First-principles data

La2Al3Sn3 (space group Pmmm, no. 47) was studied in r2SCAN, where its Bader volume averaged over La sites equals 22.7 Å³, its Bader volume averaged over Al sites equals 21.9 Å³ and its Bader volume averaged over Sn sites equals 29.4 Å³.
La2AgAuZn4 (space group Amm2, no. 38) was studied in r2SCAN, where its Bader volume averaged over La sites equals 22.5 Å³, its Bader volume averaged over Ag sites equals 22.8 Å³, its Bader volume averaged over Au sites equals 25.9 Å³ and its Bader volume averaged over Zn sites equals 17.9 Å³.
Within r²SCAN+rVV10, InSbSe (space group Cm, no. 8) is found to have a Bader volume averaged over In sites of 23.6 Å³, a Bader volume averaged over Sb sites of 41.3 Å³ and a Bader volume averaged over Se sites of 35.2 Å³.
Within r2SCAN, YGe (space group Cmcm) is found to have a Bader volume averaged over Y sites of 17.4 Å³ and a Bader volume averaged over Ge sites of 28.3 Å³.
Within r²SCAN+rVV10, Tl3As2Br9 (space group Cm, no. 8) is found to have a Bader volume averaged over Tl sites of 33.0 Å³, a Bader volume averaged over As sites of 15.4 Å³ and a Bader volume averaged over Br sites of 33.9 Å³.
Within r2SCAN, Mg3PdSn (space group Pmma, no. 51) is found to have a Bader volume averaged over Mg sites of 7.6 Å³, a Bader volume averaged over Pd sites of 38.2 Å³ and a Bader volume averaged over Sn sites of 42.0 Å³.
Ca2Ni3CuGa4 (space group P-4m2, no. 115) was studied in r2SCAN, where its Bader volume averaged over Ca sites equals 13.4 Å³, its Bader volume averaged over Ni sites equals 17.5 Å³, its Bader volume averaged over Cu sites equals 16.3 Å³ and its Bader volume averaged over Ga sites equals 17.8 Å³.
Within r2SCAN, La2SnO5 (space group Pbam, no. 55) is found to have a Bader volume averaged over La sites of 17.0 Å³, a Bader volume averaged over Sn sites of 10.7 Å³ and a Bader volume averaged over O sites of 12.9 Å³.
Within r²SCAN+U+rVV10, LiTlMnCl6 (space group P312, no. 149) is found to have a Bader volume averaged over Li sites of 3.5 Å³, a Bader volume averaged over Tl sites of 18.1 Å³, a Bader volume averaged over Mn sites of 11.1 Å³ and a Bader volume averaged over Cl sites of 27.9 Å³.
ZrCu5Al7 (space group Imm2, no. 44) was studied in r2SCAN, where its Bader volume averaged over Zr sites equals 16.1 Å³, its Bader volume averaged over Cu sites equals 17.6 Å³ and its Bader volume averaged over Al sites equals 11.4 Å³.
BaPt4As6 (space group C2/c) was studied in r2SCAN, where its Bader volume averaged over Ba sites equals 23.2 Å³, its Bader volume averaged over Pt sites equals 21.8 Å³ and its Bader volume averaged over As sites equals 18.5 Å³.
Sr3Ca12Mg (space group P4/mmm) was studied in r2SCAN, where its Bader volume averaged over Sr sites equals 32.4 Å³, its Bader volume averaged over Ca sites equals 44.1 Å³ and its Bader volume averaged over Mg sites equals 75.2 Å³.
NaSr3Be3(BO3)3F4 (space group R3m) was studied in r2SCAN, where its Bader volume averaged over Na sites equals 8.5 Å³, its Bader volume averaged over Sr sites equals 16.8 Å³, its Bader volume averaged over Be sites equals 1.3 Å³, its Bader volume averaged over B sites equals 1.6 Å³, its Bader volume averaged over O sites equals 15.7 Å³ and its Bader volume averaged over F sites equals 14.4 Å³.
Ti2AgAu (space group Pmma) was studied in r2SCAN, where its Bader volume averaged over Ti sites equals 13.1 Å³, its Bader volume averaged over Ag sites equals 18.9 Å³ and its Bader volume averaged over Au sites equals 22.2 Å³.
Within r2SCAN, Hf4MnRu3 (space group P4/mmm) is found to have a Bader volume averaged over Hf sites of 13.2 Å³, a Bader volume averaged over Mn sites of 17.1 Å³ and a Bader volume averaged over Ru sites of 20.8 Å³.
Within r2SCAN, LaCo2As2 (space group I4/mmm, no. 139) is found to have a Bader volume averaged over La sites of 21.1 Å³, a Bader volume averaged over Co sites of 12.7 Å³ and a Bader volume averaged over As sites of 19.9 Å³.
Within r2SCAN, LaAu4In (space group F-43m, no. 216) is found to have a Bader volume averaged over La sites of 20.9 Å³, a Bader volume averaged over Au sites of 21.0 Å³ and a Bader volume averaged over In sites of 22.7 Å³.
MnCo2InC (space group P4/mmm) was studied in r2SCAN, where its Bader volume averaged over Mn sites equals 10.8 Å³, its Bader volume averaged over Co sites equals 11.5 Å³, its Bader volume averaged over In sites equals 17.2 Å³ and its Bader volume averaged over C sites equals 9.4 Å³.
Within r²SCAN+rVV10, Fr2SnTeS2 (space group C2/m, no. 12) is found to have a Bader volume averaged over Fr sites of 45.3 Å³, a Bader volume averaged over Sn sites of 21.2 Å³, a Bader volume averaged over Te sites of 54.5 Å³ and a Bader volume averaged over S sites of 38.2 Å³.
Within r2SCAN, TlIr2F11 (space group Ibam, no. 72) is found to have a Bader volume averaged over Tl sites of 30.6 Å³, a Bader volume averaged over Ir sites of 11.0 Å³ and a Bader volume averaged over F sites of 15.3 Å³.
Within r²SCAN+rVV10, C7H7NO4 (space group Pna21, no. 33) is found to have a Bader volume averaged over C sites of 9.4 Å³, a Bader volume averaged over H sites of 5.7 Å³, a Bader volume averaged over O sites of 15.3 Å³ and a Bader volume averaged over N sites of 7.4 Å³.
Within r²SCAN+U, MgVP2O7 (space group P-1, no. 2) is found to have a Bader volume averaged over Mg sites of 4.9 Å³, a Bader volume averaged over V sites of 11.1 Å³, a Bader volume averaged over P sites of 2.6 Å³ and a Bader volume averaged over O sites of 14.1 Å³.
KLa2RuO6 (space group P21/c) was studied in r2SCAN, where its Bader volume averaged over K sites equals 16.5 Å³, its Bader volume averaged over La sites equals 19.1 Å³, its Bader volume averaged over Ru sites equals 9.8 Å³ and its Bader volume averaged over O sites equals 14.0 Å³.
Within r²SCAN+rVV10, Cd4MnS5 (space group R3m, no. 160) is found to have a Bader volume averaged over Cd sites of 20.3 Å³, a Bader volume averaged over Mn sites of 14.6 Å³ and a Bader volume averaged over S sites of 29.4 Å³.
Within r2SCAN, Sc2NiPdC (space group P4/mmm, no. 123) is found to have a Bader volume averaged over Sc sites of 10.6 Å³, a Bader volume averaged over Ni sites of 14.7 Å³, a Bader volume averaged over Pd sites of 26.4 Å³ and a Bader volume averaged over C sites of 12.5 Å³.
Within r2SCAN, La3Pt4Al2 (space group C2/m) is found to have a Bader volume averaged over La sites of 22.4 Å³, a Bader volume averaged over Pt sites of 28.6 Å³ and a Bader volume averaged over Al sites of 10.2 Å³.
Within r2SCAN, PdPtSn (space group P63/mmc, no. 194) is found to have a Bader volume averaged over Pd sites of 16.3 Å³, a Bader volume averaged over Pt sites of 19.8 Å³ and a Bader volume averaged over Sn sites of 15.1 Å³.
Within r2SCAN, ScTi3Ir4 (space group P4/mmm, no. 123) is found to have a Bader volume averaged over Sc sites of 9.4 Å³, a Bader volume averaged over Ti sites of 9.0 Å³ and a Bader volume averaged over Ir sites of 21.6 Å³.
TlDyCdCl6 (space group P-31c) was studied in r²SCAN+rVV10, where its Bader volume averaged over Tl sites equals 32.6 Å³, its Bader volume averaged over Dy sites equals 15.2 Å³, its Bader volume averaged over Cd sites equals 15.9 Å³ and its Bader volume averaged over Cl sites equals 33.5 Å³.
Within r2SCAN, Zr2RhPd (space group Amm2) is found to have a Bader volume averaged over Zr sites of 14.2 Å³, a Bader volume averaged over Rh sites of 23.2 Å³ and a Bader volume averaged over Pd sites of 22.5 Å³.
Sc4PtGa12 (space group Im-3m, no. 229) was studied in r2SCAN, where its Bader volume averaged over Sc sites equals 11.8 Å³, its Bader volume averaged over Pt sites equals 23.3 Å³ and its Bader volume averaged over Ga sites equals 18.2 Å³.
LuAg2ScO4 (space group P-3m1, no. 164) was studied in r2SCAN, where its Bader volume averaged over Ag sites equals 21.3 Å³, its Bader volume averaged over Lu sites equals 11.5 Å³, its Bader volume averaged over Sc sites equals 8.7 Å³ and its Bader volume averaged over O sites equals 13.6 Å³.